ωB97M-V/C-PCM//B3LYP-D4 gives F⁻ attack on a GeH2(OH)-SiH3 cluster representing SiGe with Ge–Si bond rupture in aqueous medium (associative pathway, 3 additional explicit waters, etchant concentration 1 mol/L) (remark: this method missed its lab check; no saddle was found, so a constrained structure stands in for it; in ωB97M-V/SMD it lies below a neighboring minimum, so is no barrier from that side) a Gibbs free energy of TS3 (Ge-O bond formation) relative to the separated reactants at 25 °C of 124.6 kJ/mol. B2GP-PLYP-D3(BJ)//ωB97X-D3(BJ) predicts that the gas-phase dissociative ionization e⁻ + NHiPr → (CH3)2CNH⁺ + H + 2 e⁻ (parent molecule: isopropylaminyl radical) (remark: not checked against measurements) has a thermochemical threshold at 0 K of 9.96 eV. DFT (r2SCAN) gives the Zn_Ni substitutional defect at the (110) twin boundary of MnP-type NiSi (solute coverage of 2.94 nm⁻²) (remark: the solute changed the boundary's structure) a smallest distance between an zinc atom and any silicon atom of 2.43 angstrom, a smallest distance between an zinc atom and any nickel atom of 2.56 angstrom, a Bader charge on the zinc solute of 0.23 e and a segregation-induced normal expansion of the grain boundary, relative to the undecorated boundary of 0.13 angstrom. HSE06 on r2SCAN geometries predicts that an O atom (bonded to 4 In at 2.10 to 2.27 Å) in amorphous In2O3 (defect-free, quenched sample 3) (remark: such values missed their lab check; a learned potential made the glass) has a ¹⁷O NMR quadrupolar coupling parameter C_Q of 2.38 MHz. BEEF-vdW on rescaled rev-vdW-DF2 geometries predicts that Pt(111) with one Pt atom 4.6 Å below the surface replaced by Al (remark: the same calculation in rev-vdW-DF2 missed its lab check on pure metals) has a substitutional formation energy E_form (Al supplied by solid aluminum, Pt removed to solid platinum) of -2.79 eV. r2SCAN on r2SCAN+rVV10 geometries gives a slab model of the orthorhombic Pca21 HfO2 (101) surface (free-standing, 8 cation layers) (clean slab at +1.5% equibiaxial strain, polar axis along [001]) (remark: not checked against measurements) an energy of the corresponding bulk at the same strain with respect to unstrained monoclinic (P21/c) bulk of 74.1 meV per cation. B2GP-PLYP-D3(BJ)//ωB97X-D3(BJ) gives the gas-phase dissociative ionization e⁻ + SiF3(OEt) → SiF3⁺ + OEt + 2 e⁻ (remark: not checked against measurements; a structure keeps a stray imaginary mode) a thermochemical threshold at 0 K of 14.49 eV. B2GP-PLYP-D3(BJ)//ωB97X-D3(BJ) predicts that gaseous RhOBr (name: bromooxorhodium) (remark: not checked against measurements) has a vertical ionization potential of 10.14 eV, an adiabatic EA of 2.84 eV and a vertical detachment energy of the anion of 3.26 eV. DFT (r2SCAN) predicts that N on O's site next to interstitial H in alpha-quartz SiO2 [P3221] (charge 0, C1 symmetry, local vibrational mode: the highest of 3, mainly a stretch of N-H) has a harmonic frequency shift on replacing the defect's hydrogen with deuterium of -942.4 cm^-1, a harmonic isotopic frequency ratio ω_H/ωD (D substituted for the H atom of the defect) of 1.369 and a harmonic ¹⁴N → ¹⁵N isotope shift for the defect N atom of -7.4 cm^-1. HSE06 on r2SCAN geometries predicts that an O atom (bonded to 1 In and 3 Zn; 2.65 Å from the defect) at an O vacancy holding one H (charge +1; as H on metal; the missing O was bonded to 2 In and 2 Zn; nearest metals Zn at 2.2 Å, In at 2.2 Å, Zn at 2.6 Å, Zn at 2.6 Å and In at 2.7 Å) in amorphous In-Ga-Zn oxide (In:Ga:Zn = 5:1:6) (remark: such values missed their lab check; a learned potential made the glass) has a ¹⁷O NMR quadrupolar coupling parameter C_Q of -2.65 MHz. HSE06 on r2SCAN+rVV10 geometries predicts that tetragonal Hf0.5Zr0.5O2 (P42/nmc) whose cation sites are 6.25% La and 6.25% Y and whose O sites are 3.12% vacant for charge compensation (fully relaxed Hf14Zr14La2Y2O62 supercell, one special quasi-random structure) (remark: the same calculation in r2SCAN+rVV10 missed its lab check) has a relative energy (polar Pca2_1 phase = 0) of -6.6 meV per formula unit. rev-vdW-DF2 gives HBr* → Br* + H* on Al-terminated γ-TiAl(110) (remark: this method missed its lab check) a forward activation barrier from the adsorbed reactant of 0.01 eV and an ETS − E(gas-phase reactant) of -0.28 eV.